BHOC(CH3)(CHC(CH3)(O))* → BH* + acac* on Rh(100) (acac: acetylacetonate) was studied in r2SCAN+rVV10//rev-vdW-DF2 (remark: not checked against measurements; a bond is so stretched that an adsorbate may be little more than its pieces), where its reaction energy for separately adsorbed reactants and products equals -0.38 eV.

Within RPBE//rev-vdW-DF2, the reaction N2H4* + F* → NH2NH* + HF* on Pt(111) (remark: not checked against measurements) is found to have a reaction energy for separately adsorbed reactants and products of -0.37 eV.